| compound | symmetry | case | functional | result |
|---|---|---|---|---|
| PbFe2(AsO4)2(OH)2 | C2/m | (201) surface, ending in O over 2 O | r2SCAN+U | moment within spheres of topmost atoms (Fe) 3.92 μB |
| C₂H₄CuN₈O₂ | P1̄ | (100) facet, H-terminated, with 2 N beneath | r2SCAN+rVV10 | moment within spheres of topmost atoms (Cu) 0.68 μB |
| GaV₂O₆ | Cm | (010) facet, GaV₂O₆-terminated, with GaV₂O₆ beneath | r2SCAN+U | moment within spheres of topmost atoms (V) 0.69 μB |
| MnTaV₂O₈ | Cmmm | (100) facet, terminated by 2 O, with MnTaV₂O₄ beneath | r2SCAN | moment within spheres of topmost atoms (Mn) 3.09 μB; moment within spheres of topmost atoms (V) 0.80 μB |